DFT results

Within OFR2, Ni2CuSn (P4/mmm, #123) (using the Pd2CuSn cell parameters) is found to have a DOS within ~0.2 eV of EF of 0.621 states/eV per atom, a mean carrier speed at the Fermi energy of 4.257 10⁵ m/s and a largest atomic spin magnetic moment of 0.000 μB.
Mg2NiGaO6 (R3, #146) (using the Mg2PtGaO6 cell parameters) was studied in r²SCAN (remark: doubtful: the average over energy may be far from the value at the Fermi level itself, and can even change the other way), where its DOS within ~0.2 eV of EF equals 0.547 states/eV per atom.
Within r2SCAN+rVV10, TaS2 (R-3m) is found to have a DOS within ~0.2 eV of EF of 0.505 states/eV per atom.
Within GGA-PBEsol, Fe4Ni2InGa (P-4m2) (on the lattice of Fe4Ni2AlGa) is found to have a DOS within ~0.2 eV of EF of 0.605 states/eV per atom, a degree of spin polarisation around EF of -22.37 % and a largest atomic spin magnetic moment of 2.591 μB.
Within SCAN, Nb3Si2 (P4/mbm) (at 5 GPa) (remark: doubtful: the average over energy may be far from the value at the Fermi level itself, and can even change the other way) is found to have a DOS within ~0.2 eV of EF of 0.617 states/eV per atom.
Within GGA-PBEsol, CdFeIr2 (Fm-3m, #225) is found to have a DOS within ~0.2 eV of EF of 0.475 states/eV per atom, a mean carrier speed at the Fermi energy of 4.528 10⁵ m/s, a degree of spin polarisation around EF of 63.26 %, a modulus of rigidity (Hill average) of 63.56 GPa, a VRH Young's modulus of 174.7 GPa and an elastic tensor component C11 of 267.3 GPa.
Within r2SCAN+D3(BJ), Ti2HfMoC4 (C2/m, #12) is found to have a DOS within ~0.2 eV of EF of 0.315 states/eV per atom.
Within rMS-RPBEl, inverse Heusler Fe2CoGe (uniaxially strained by +1% along [001]) is found to have a DOS within ~0.2 eV of EF of 0.424 states/eV per atom, a mean carrier speed at the Fermi energy of 4.073 10⁵ m/s, a degree of spin polarisation around EF of 36.95 % and a largest atomic spin magnetic moment of 2.704 μB.
Within GGA-PBEsol, La4SbP2Se (P2/m, #10) is found to have a DOS within ~0.2 eV of EF of 0.315 states/eV per atom, a modulus of rigidity (Hill average) of 40.82 GPa, a VRH Young's modulus of 103.0 GPa, a ν_VRH of 0.262, a speed of sound (longitudinal, polycrystalline) of 4.610 km s⁻¹ and a transverse sound velocity vt of the polycrystalline aggregate of 2.618 km s⁻¹.
Ti6CoS2 (P-62m, #189) (+1.8% [0001]/[1-100] shear strain) was studied in GGA-PBEsol, where its DOS within ~0.2 eV of EF equals 0.673 states/eV per atom, its total energy per atom referenced to zero strain equals 1.407 meV per atom and its shear component of the stress tensor equals 1.788 GPa.
MgFeF6 (R-3) was studied in BLYP (remark: doubtful: the average over energy may be far from the value at the Fermi level itself, and can even change the other way), where its DOS within ~0.2 eV of EF equals 1.356 states/eV per atom.
Within r²SCAN, IrPt (I41/amd, #141) (using the IrCo cell parameters) is found to have a DOS within ~0.2 eV of EF of 0.755 states/eV per atom and a mean carrier speed at the Fermi energy of 6.271 10⁵ m/s.
Within HISS, HfAu4Hg (C2/m, #12) is found to have a DOS within ~0.2 eV of EF of 0.269 states/eV per atom.
Ti2Ag (I4/mmm, #139) (uniaxially strained by -1.5% along [001]) was studied in HSE, where its DOS within ~0.2 eV of EF equals 0.357 states/eV per atom, its mean carrier speed at the Fermi energy equals 5.437 10⁵ m/s, its total energy per atom referenced to zero strain equals 0.561 meV per atom and its uniaxial stress (tension positive) equals -0.640 GPa.
Within DFT-LDA, LaFeSi (P4/nmm, #129) ((100) biaxial strain, ε = +3%) is found to have a DOS within ~0.2 eV of EF of 0.929 states/eV per atom.
ordered In0.6Al0.4As (R-3m, #166) was studied in r2SCAN+D3(BJ), where its DOS within ~0.2 eV of EF equals 0.489 states/eV per atom.
Ta3NbW2Ru2 (Pmm2) was studied in r²SCAN, where its DOS within ~0.2 eV of EF equals 0.370 states/eV per atom.
La2Sc4Sb2S (Cm, #8) was studied in r²SCAN, where its DOS within ~0.2 eV of EF equals 0.902 states/eV per atom.
TaMoN (P4/nmm, #129) (under 6 GPa) was studied in GGA-PBEsol, where its DOS within ~0.2 eV of EF equals 0.260 states/eV per atom.
Within DFT-LDA, TiFeSi2 (Fm-3m, #225) is found to have a DOS within ~0.2 eV of EF of 1.064 states/eV per atom, a mean carrier speed at the Fermi energy of 2.375 10⁵ m/s, a degree of spin polarisation around EF of 58.28 % and a largest atomic spin magnetic moment of 0.837 μB.
MoCoFe2 (P4/mmm, #123) was studied in PBEsol+SOC, where its DOS within ~0.2 eV of EF equals 1.035 states/eV per atom, its largest atomic spin magnetic moment equals 0.649 μB and its largest single-atom μ_orb (magnitude) equals 0.026 μB.
Within SCAN, W3Pd2 (I4/mmm) is found to have a DOS within ~0.2 eV of EF of 0.685 states/eV per atom.
ZrNi3Ge2Si2 (Pm, #6) (+5.4% [010]/[100] shear strain) was studied in optB88-vdW, where its DOS within ~0.2 eV of EF equals 0.391 states/eV per atom.
Ag5Pt2 (I4/mmm, #139) (using the Ag5Cu2 cell parameters) was studied in r2SCAN+SOC, where its DOS within ~0.2 eV of EF equals 0.513 states/eV per atom.
Within GGA-PBEsol, Hf3Au5 (P4/mmm, #123) is found to have a DOS within ~0.2 eV of EF of 0.535 states/eV per atom.
Mn4PtNi5 (C2/m, #12) was studied in GGA-PBEsol, where its DOS within ~0.2 eV of EF equals 0.733 states/eV per atom, its degree of spin polarisation around EF equals 9.11 % and its largest atomic spin magnetic moment equals 3.375 μB.
Within OFR2, TiIn7 (Fm-3m, #225) is found to have a DOS within ~0.2 eV of EF of 0.689 states/eV per atom.
Zr3O (P6322, #182) ((0001) biaxial strain, ε = +0.5%) was studied in TASK, where its DOS within ~0.2 eV of EF equals 0.541 states/eV per atom.
Within GGA-PBEsol, CuGeBi2 (I-42d, #122) is found to have a DOS within ~0.2 eV of EF of 0.458 states/eV per atom.
MoNbGe2 (P-6m2, #187) (under 5 GPa) was studied in DFT-LDA, where its DOS within ~0.2 eV of EF equals 1.297 states/eV per atom and its mean carrier speed at the Fermi energy equals 2.721 10⁵ m/s.
Within r2SCAN-L, MnZn (P4/mmm) is found to have a DOS within ~0.2 eV of EF of 0.632 states/eV per atom, a mean carrier speed at the Fermi energy of 4.017 10⁵ m/s, a degree of spin polarisation around EF of -56.04 % and a largest atomic spin magnetic moment of 3.312 μB. As measured, Mn0.50Zn0.50 (alloy, β1, CsCl type, Pm-3m) has an ordered moment of 3.4 μB (for Mn, canted, total Mn moment, neutron diffraction).
AlWTiHf2N5 (Imm2, #44) ([010] axis strained by +2%, remaining dimensions unchanged) was studied in GGA-PBEsol, where its DOS within ~0.2 eV of EF equals 0.389 states/eV per atom, its total energy per atom referenced to zero strain equals 7.341 meV per atom and its uniaxial stress (tension positive) equals 11.15 GPa.